Simulation summary

crystal & case & method & remark & equilibrium defect charge at E$_{F}$ − E$_{V}$ = 0, referenced to the 4H-SiC valence band [e] & equilibrium charge state at E$_{F}$ = E$_{C}$ in 4H-SiC [e] \\
\hline
interstitial O near the interface of SiO$_{2}$ with the polar 4H-SiC faces, (0001) and (000-1) & SiO$_{2}$/4H-SiC interface 1 (Si face, (0001)), 0.3 Å into the 4H-SiC, bonded to 1 C and 1 Si for q = 0, to 2 Si for q = -2 & HSE & one site in one model; shallow levels aren't counted; the defect moves or rebonds away from this site; its depth differs with its charge & 0.00 & -2 \\